Computed values

free-standing (011) slab of polar orthorhombic (Pca21) HfO2 with 3 cation layers, polar axis ∥ c, adsorbate-free, P+ and P− faces refer to the as-cut slab by HSE06 on r2SCAN+rVV10 geometries (remark: not checked against measurements; the film left that phase as it relaxed, and what it became depends on the search) => slab energy in excess of the bulk crystal divided by the total area of both surfaces 1.404 J/m^2, energy above the bulk monoclinic (P21/c) polymorph 1157.5 meV per cation, vacuum level step across the film (positive-polarization side minus negative-polarization side) -1.57 eV
wurtzite-structure Al0.67Sc0.33N with 16.7% of its cation sites occupied by Y, (0001) monodomain film, in-plane biaxial strain -1%, a single quasi-random Al24Sc16Y8N48 configuration by r2SCAN+rVV10 (remark: this method missed its lab check) => effective piezoelectric coefficient d33,f of a clamped film along the film normal 14.39 pm/V
Mo substituting for Si at the asymmetric 60° grain boundary (-9 3 4)/(-5 -1 20) in C11b MoSi2, minimum-energy configuration among those tested, 6.63 antisite atoms/nm² by r2SCAN + Landauer transport (remark: this method missed its lab check on pure metals' clean boundaries; a lower structure may exist; sensitive to the cell, as the crystal has few channels) => AR 37.1 fΩ m², mean electron reflectance with the (-9 3 4) grain as the incident side 81.1 %, mean electron reflectance with the (-5 -1 20) grain as the incident side 83.9 %, Landauer conductance per unit cross-sectional area 0.02222 ×10¹⁵ S/m²
GaInZnO4 [R3m, No. 160], interstitial tungsten by r2SCAN meta-GGA (remark: the spin is unsure; a lower state may be missing; the guest may have taken a host atom's site; this charge state isn't settled) => W local moment for q = +5 (PAW sphere) 0.80 μB, W local moment for q = +4 (PAW sphere) 1.01 μB
the gas-phase dissociation BF⁺ → B⁺ + F by ωB97M-V//ωB97X-D3(BJ) (remark: not checked against measurements) => reaction energy for dissociation at 0 K 5.05 eV
alpha-Al2O3 [R-3c], Ca migration by the interstitial mechanism, path: the lowest for long-range travel, charge +2 by r2SCAN meta-GGA (remark: not checked against measurements) => minimum eigenvalue of ΔPij = Pij(saddle) − ⟨Pij(ground state)⟩, averaged over orientations, P being the elastic dipole tensor (positive for expansion) -11.0 eV, middle eigenvalue of ΔP = P_saddle − ⟨P_ground state⟩, with ⟨ ⟩ the average over orientations (positive for lattice expansion) -1.5 eV, largest principal value of the saddle-point elastic dipole tensor relative to the orientationally averaged ground-state dipole tensor (positive for lattice expansion) 43.5 eV
fluorinated monoclinic ZrO2(-111), with 18.0 F per nm², reaction Zr(acac)2* + 2 F* → Zr vacancy + ZrF2(acac)2(g) at a top Zr atom (originally bonded to already come out onto the surface, 6.4 Å from its site, and has 6 F), in a rebuilt form of the surface, 1.33 nm² cell by r2SCAN+rVV10 (remark: not checked against measurements; crowded by its periodic images; includes a rearrangement of the surface; the surface has many rebuilt forms, and lower ones may exist; the surface is metastable, as it has a lower form) => E_des of the etch product 3.69 eV
tetragonal SnO, zinc incorporated on the tin sublattice by HSE06 hybrid DFT => dNN(Zn–O) at q = 0 2.01 Å, off-centre displacement of the Zn atom at charge 0 0.57 Å
the reaction Al(N(CH3)2)2* + TiF4* → Al(N(CH3)2)2F* + TiF3* on Al-terminated γ-TiAl(110) by RPBE//rev-vdW-DF2 => activation energy relative to the separately adsorbed reactants 0.59 eV
amorphous In-Zn-O with In:Zn = 1:1, O atom (neighbours Zn at 1.93 Å (which has 4 O), Zn at 1.95 Å (4 O), Zn at 1.96 Å (3 O), In at 2.29 Å (6 O); 3.34 Å from the defect) at an O vacancy (charge +1; the missing O was bonded to 1 In and 2 Zn; nearest metals Zn at 1.7 Å, Zn at 1.9 Å, In at 2.4 Å, In at 3.4 Å and Zn at 3.6 Å) by HSE06 on r2SCAN geometries (remark: a learned potential made the glass; it may ionize in a larger cell; this form is never the stable one in HSE06) => s-orbital spin population in the atom's PAW sphere 0.004 electrons, on-site p spin magnetisation within the PAW radius 0.045 electrons
the aqueous cleavage of the Si-N bond of SiF3-NHSiH3 (a cluster model of silicon nitride) by H3PO4, 3 further explicit waters, etchant at 1 mol/L, associative path by LC-ωPBE-D3(BJ)/SMD//B3LYP-D4 (remark: this method missed its lab check; the change with temperature is unreliable; ωB97M-V's Si-N barriers are far below those from measured etch rates) => log10 of the Eyring rate constant per bond (s⁻¹) at 80 °C and 1 M etchant 6.1, log10 of the Eyring rate constant per bond (s⁻¹) at 160 °C and 1 M etchant 5.7
carbon-depositing step CCHCHC(C)C* → CCHCHCC* + C* on the (0001) face of ruthenium by r2SCAN+rVV10//rev-vdW-DF2 (remark: not checked against measurements) => ΔEr (each adsorbed species calculated separately) -0.36 eV